| compound | space group | case | theory | theoretical smallest direct gap [eV] |
|---|---|---|---|---|
| ordered InTe$_{0.5}$Se$_{0.5}$ | C2/m | two-dimensional structure, 1 layer thick | rev-vdW-DF2 | 1.329 |